We ran r2SCAN+SOC on In on the Mg site in MgMoRh₂ (P4/mmm, tetragonal) (1 in every 8 substituted) and found that its density of states within about 0.4 eV of the Fermi level is 0.607 states/eV per atom.
When Ni on the Co site in CaCo₄Cu₃O₁₂ (Im3̄, cubic) (1 in every 8 substituted) is calculated with r2SCAN, the density of states within about 0.4 eV of the Fermi level is 0.285 states/eV per atom, the spin polarisation near the Fermi level is 11.52 %, the net spin moment of the cell is 13 μB and the largest spin moment on one atom is 1.461 μB.
When Ba₃Ti₂MnO₉ (P3̄m1, trigonal) is calculated with PBEsol+DMFT, the calculated band gap is 2.27 eV.
When Cr on the Si site (site 2 of 2) in y-yttrium pyrosilicate (1 in every 8 substituted) is calculated with r2SCAN, the substitution energy is 3.42 eV.
When Mn₄VFeGe₂N₂ (I422, tetragonal) is calculated with LDA, the calculated band gap is 0.00 eV.
When a neutral Ge vacancy defect (site 2 of 2) in a sheet of germanium diarsenide (simulation box of 48 atoms) is calculated with HSE06, the ionization energy is 5.57 eV.
We ran r2SCAN on a neutral Fe vacancy defect (site 2 of 2) in HfFe₆Zn₆ (C2/m, monoclinic) (26-atom simulation cell, with respect to the elemental phases) and found that its formation energy is 1.27 eV.
When a neutral Se vacancy defect (site 1 of 8) in ZrSn₄S₂Se₈ (P3m1, trigonal) (45-atom simulation cell, with respect to the elemental phases) is calculated with rVV10, the formation energy is 0.91 eV.
When Ta₃GaN (Cmcm, orthorhombic) is calculated with HSE06, the formation energy is -0.73 eV/atom.
When Ag on the Ti site in B2 TiCo (1 in every 16 substituted) is calculated with PBEsol, the density of states within about 0.4 eV of the Fermi level is 1.041 states/eV per atom, the spin polarisation near the Fermi level is 9.63 %, the net spin moment of the cell is 7.319 μB and the largest spin moment on one atom is 0.693 μB.
We ran HSE06 on ScCu₂AlGa₂ (Cccm, orthorhombic) and found that its formation energy is -0.35 eV/atom.
When Na on the Rb site in RbEuAsS₃ (P2₁/c, monoclinic) (1 in every 4 substituted) is calculated with MS-PBEl, the net spin moment of the cell is 28 μB and the largest spin moment on one atom is 6.610 μB.